DFT results

- Ag2S (P212121), (001) surface, 3.5 Å film: PET-OMAD-S (machine-learned potential) surface energy γ 0.40 J/m^2